{"formula": "ordered Ga0.5Al0.5InO3", "sg": "Cm", "xc": "PBE", "formation energy [eV atom⁻¹]": -1.9}
{"formula": "ordered SnSe0.5S1.5", "sg": "P-3m1", "xc": "PBEsol", "remark": "doubtful: it includes the strain energy of another functional's geometry", "formation energy [eV atom⁻¹]": -0.4}